First-principles data

rev-vdW-DF2//r²SCAN+rVV10 predicts that the reaction [C6H6N]* + WF6 → F* + [C6H6N]WF5* at a full inhibitor layer of aniline (bound by aniline → C6H6N* + ½ H2; 2.7 per nm²) on bare tungsten(110) (1.48 nm² cell) (remark: not checked against measurements; from a constrained structure, not a true saddle) has a transition-state energy (relative to the separated reactants) of 0.26 eV.
transition-state theory on r²SCAN+rVV10 predicts that the reaction O-[C3H9Si]* + Si(OH)(OtBu)3 → O-Si(OtBu)3* + [C3H9Si]OH (Si(OH)(OtBu)3 = tris(tert-butoxy)(hydroxy)silane) at a full inhibitor layer of (dimethylamino)trimethylsilane (bound by SiMe3(NMe2) + H* → SiC3H9* + C2H7N; 2.8 per nm²) on amorphous SiO₂ with 4.1 OH/nm² (1.45 nm² cell, gas at 10 Pa) (remark: not checked against measurements; from a constrained structure, not a true saddle; one patch of a glass that a learned potential made; the slab has a lower form; with estimated vibrations) has a log10 of the prefactor of the reaction from the adsorbed state in s⁻¹ (250 °C) of 12.5 and a log10 of the rate constant of the reaction from the adsorbed state in s⁻¹ (250 °C) of -22.0.
transition-state theory on rev-vdW-DF2//r²SCAN+rVV10 predicts that the reaction BuPO3H2* → BuPO3H2 at a full inhibitor layer of butylphosphonic acid (bound by BuPO3H2 + OH* → PC4H10O3* + H2O; 3.4 per nm²) on a-MoO₃ with 4.1 OH/nm² (Mo native oxide model) (1.46 nm² cell) (remark: r2SCAN+rVV10 missed its lab check on layers' densities and losses; from a constrained structure, not a true saddle; one patch of a glass that a learned potential made; with estimated vibrations) has a Arrhenius activation energy of the forward reaction (250 °C) of 1.33 eV and a log10 of the rate constant of the forward reaction in s⁻¹ (250 °C) of 0.7.
transition-state theory on optB88-vdW//r²SCAN+rVV10 gives bis(cyclopentadienyl)dimethylhafnium adsorbed on a full inhibitor layer of (dimethylamino)trimethylsilane (bound by SiMe3(NMe2) → SiC5H14N* + ½ H2; 1.9 per nm²) on bare ruthenium(0001) (1.57 nm² cell, gas at 10 Pa) (remark: not checked against measurements; with estimated vibrations) a log10 of the equilibrium fractional coverage by the intact molecule, ignoring reactions (250 °C) of -7.5.
transition-state theory on r²SCAN+rVV10 gives the reaction Mo(PhEt)2 → C16H19Mo* + H* (by C-H scission; Mo(PhEt)2 = bis(ethylbenzene)molybdenum) on bare copper(111) (1.48 nm² cell, gas at 10 Pa) (remark: this method missed its lab check on sticking probabilities; crowded by its periodic images; the adsorbed molecule is an ion; the path was followed in a higher electronic state; the saddle may be that of another motion; with estimated vibrations) a Arrhenius activation energy of the reaction from the adsorbed state (250 °C) of 1.57 eV, a log10 of the prefactor of the reaction from the adsorbed state in s⁻¹ (250 °C) of 13.2 and a log10 of the rate constant of the reaction from the adsorbed state in s⁻¹ (250 °C) of -1.9.
transition-state theory on optB88-vdW//r²SCAN+rVV10 predicts that the reaction [C6H5S]* + MoCl5 → Cl* + [C6H5S]MoCl4* at a full inhibitor layer of benzenethiol (bound by PhSH → C6H5S* + ½ H2; 2.8 per nm²) on pristine (100) surface of TiN (1.78 nm² cell, gas at 10 Pa) (remark: not checked against measurements; from a constrained structure, not a true saddle; no saddle was found; with estimated vibrations) has a log10 of the forward rate per site in s⁻¹, ignoring the reverse reaction (400 °C) of 4.1.
transition-state theory on HSE06-D3(BJ)//r²SCAN+rVV10 gives Ge2H6 adsorbed on amorphous HfO2 with 6.7 OH per nm² (1.19 nm² cell) (remark: not checked against measurements; one patch of a glass that a learned potential made) a Arrhenius activation energy of molecular desorption (250 °C) of 0.71 eV, a log10 of the rate constant of molecular desorption in s⁻¹ (150 °C) of 6.9, a log10 of the rate constant of molecular desorption in s⁻¹ (250 °C) of 8.6, a log10 of the rate constant of molecular desorption in s⁻¹ (350 °C) of 9.6 and a log10 of the rate constant of molecular desorption in s⁻¹ (450 °C) of 10.4.
transition-state theory on ωB97M-V//r²SCAN+rVV10 predicts that the reaction [C6H6N]H* + Hf(NMe2)4 → [C6H6N]Hf(NMe2)3* + HNMe2 (Hf(NMe2)4 = tetrakis(dimethylamido)hafnium) at a full inhibitor layer of aniline (bound by aniline → aniline*; 0.9 per nm²) on amorphous Al₂O₃ slab terminated by 7.2 F per nm² (1.11 nm² cell, gas at 10 Pa) (remark: not checked against measurements; an unconfirmed saddle; one patch of a glass that a learned potential made; the slab has a lower form; with estimated vibrations) has a Arrhenius activation energy of the reaction from the adsorbed state (250 °C) of 0.84 eV, a log10 of the rate constant of the reaction from the adsorbed state in s⁻¹ (250 °C) of 5.0, a log10 of the reverse rate constant in s⁻¹ (250 °C) of 5.3 and a log10 of the reaction probability per collision (250 °C) of -0.2.
transition-state theory on r²SCAN+rVV10 gives MoO2Cl2 adsorbed on a full inhibitor layer of hexanethiol (bound by HexSH → C6H13S* + ½ H2; 5.9 per nm²), less one molecule per cell, on bare Mo(110) (1.54 nm² cell) (remark: not checked against measurements; it binds more strongly between the inhibitors; the adsorbed precursor is ionized, so this holds only at about one per cell; the reference layer relaxed to a lower form; with estimated vibrations) a Arrhenius activation energy of molecular desorption (400 °C) of 0.75 eV, a log10 of the prefactor of molecular desorption in s⁻¹ (400 °C) of 16.4, a log10 of the rate constant of molecular desorption in s⁻¹ (250 °C) of 9.1, a log10 of the rate constant of molecular desorption in s⁻¹ (400 °C) of 10.8 and a log10 of the rate constant of molecular desorption in s⁻¹ (550 °C) of 11.8.
transition-state theory on r²SCAN+rVV10 predicts that the reaction HfCp2Cl2 → Hf(C5H5)Cl2* + C5H5* (with further changes of bonds; HfCp2Cl2 = dichlorobis(cyclopentadienyl)hafnium) on model Ru native oxide: disordered RuO₂ overlayer on Ru(0001), 3.8 OH per nm² (1.57 nm² cell, gas at 10 Pa) (remark: this method missed its lab check on sticking probabilities; a lower path may exist; includes a rearrangement of the surface; one patch of a glass that a learned potential made; other bonds change too; with estimated vibrations) has a log10 of the prefactor of the reaction from the adsorbed state in s⁻¹ (250 °C) of 13.1 and a log10 of the rate constant of the reaction from the adsorbed state in s⁻¹ (250 °C) of 4.7.